First-principles data

| Formula | Case | Theory | Remark | Result |
|---|---|---|---|---|
| gas-phase reaction Zr(NEt2)(OMe)3 → Zr(NHEt)(OMe)3 + C2H4 | - | transition-state theory on ωB97M(2)//PBE0-D3(BJ) | not checked against measurements | log10 of the high-pressure-limit rate constant in s⁻¹ at 200 °C -17.3; log10 of the high-pressure-limit rate constant in s⁻¹ at 300 °C -11.9; log10 of the high-pressure-limit rate constant in s⁻¹ at 400 °C -8.1 |
| Ga₂O₃ in the amorphous state | O atom (bonded to 3 Ga; 3.16 Å from the defect) at interstitial H (charge -1; as a hydroxyl; nearest metals Ga at 2.5 Å, Ga at 2.5 Å, Ga at 2.6 Å, Ga at 2.7 Å and Ga at 2.7 Å) | LAK on r²SCAN geometries | such values missed their lab check; a learned potential made the glass; metals trap two of the electrons, and in HSE06 such forms are almost never as stable as charge +1; includes a lasting rearrangement of the glass | NQCC C_Q for ¹⁷O 4.26 MHz |
| Hf₀.₅Zr₀.₅O₂:La (Pca2₁, 6.25% cation-site substitution, 1.56% of O sites vacant for charge balance) | -1% biaxially strained (001) film, disorder represented by a single Hf₁₅Zr₁₅La₂O₆₃ SQS, concerted polarization flip, polar and spacer layers exchanging roles | PBEsol | the same calculation in r2SCAN+rVV10 missed its lab check; real films switch at far lower fields | intrinsic coercive field from the maximum slope of the switching path, forward 11.1 MV/cm; Ec (intrinsic, max. path slope, backward) 4.6 MV/cm |
| clean (100)-oriented TiN surface | full inhibitor layer of pivalic acid (bound by tBuCOOH → C5H9O2* + ½ H2), 1.78 nm² supercell, coverage of 3.9 molecules/nm² | RPBE//r²SCAN+rVV10 | r2SCAN+rVV10 missed its lab check on layers' densities and losses; its electronic state is in doubt | mean energy of reaction per molecule -0.51 eV; adsorption reaction energy of the weakest-bound molecule in the layer (negative = exothermic) 2.33 eV |